We ran DFT-r2SCAN on orthorhombic BaLa₂MnN₄ in Cmcm, no. 63 and found that its volume dependence of the magnetic moment, ∂ln m/∂ln V is 0.45 and its bulk modulus (K) is 100 GPa. When FeRhIrPd in P4mm is calculated with DFT-r2SCAN, the volume dependence of the magnetic moment, ∂ln m/∂ln V is 0.78 and the bulk modulus (K) is 232 GPa. We ran DFT-r2SCAN on Sc3Co2Ag in P4/mmm and found that its volume dependence of the magnetic moment, ∂ln m/∂ln V is 1.43 and its bulk modulus (K) is 93.5 GPa. When rhombohedral CSc₃ in R3̄m, no. 166 is calculated with DFT-r2SCAN, the volume dependence of the magnetic moment, ∂ln m/∂ln V is 1.04 and the bulk modulus (K) is 71.2 GPa. We ran DFT-r2SCAN on cubic Ba₂InO₆Pd in Fm3̄m, no. 225 and found that its volume dependence of the magnetic moment, ∂ln m/∂ln V is 0.15 and its bulk modulus (K) is 144 GPa. We ran DFT-r2SCAN on monoclinic CoSn₃ in P2₁/m, no. 11 and found that its volume dependence of the magnetic moment, ∂ln m/∂ln V is 3.25 and its bulk modulus (K) is 68.5 GPa. We ran DFT-r2SCAN on Ni2RuZn in P4/mmm and found that its volume dependence of the magnetic moment, ∂ln m/∂ln V is 3.68 and its bulk modulus (K) is 207 GPa. We ran DFT-r2SCAN on monoclinic CaCoGa₃ in C2/m, no. 12 and found that its volume dependence of the magnetic moment, ∂ln m/∂ln V is 2.83 and its bulk modulus (K) is 80.0 GPa. When rhombohedral Cr₄MnTe₈ in R3̄m, no. 166 is calculated with r²SCAN+rVV10, the volume dependence of the magnetic moment, ∂ln m/∂ln V is 0.42 and the bulk modulus (K) is 41.0 GPa. We ran DFT-r2SCAN on orthorhombic AlGe₃La₃ in Imm2, no. 44 and found that its volume dependence of the magnetic moment, ∂ln m/∂ln V is -1.07 and its bulk modulus (K) is 67.9 GPa. We ran DFT-r2SCAN on Sr3Ni4Ge4 in I-43m and found that its volume dependence of the magnetic moment, ∂ln m/∂ln V is 0.69 and its bulk modulus (K) is 83.1 GPa. We ran DFT-r2SCAN on Sr2MgIr2 in Immm and found that its volume dependence of the magnetic moment, ∂ln m/∂ln V is 3.37 and its bulk modulus (K) is 67.3 GPa. When rhombohedral Pd in R3̄m, no. 166 is calculated with DFT-r2SCAN, the volume dependence of the magnetic moment, ∂ln m/∂ln V is 0.18 and the bulk modulus (K) is 182 GPa. As measured, Pd (fcc, Fm-3m) has a bulk modulus of 189 GPa (293 K, adiabatic). We ran DFT-r2SCAN on trigonal Ba₁₂Ca₃O₃₆Ru₈Sr in P3̄m1, no. 164 and found that its volume dependence of the magnetic moment, ∂ln m/∂ln V is 0.52 and its bulk modulus (K) is 95.9 GPa. We ran r²SCAN+U on monoclinic Au₂MgNiO₆ in C2/c, no. 15 and found that its volume dependence of the magnetic moment, ∂ln m/∂ln V is 0.99 and its bulk modulus (K) is 118 GPa. When Ni5GeB in P4/mmm is calculated with DFT-r2SCAN, the volume dependence of the magnetic moment, ∂ln m/∂ln V is 5.52 and the bulk modulus (K) is 226 GPa.